Computed values

LaAsS [Pnma, orthorhombic]
functional: r²SCAN
formation energy: -1.90 eV/atom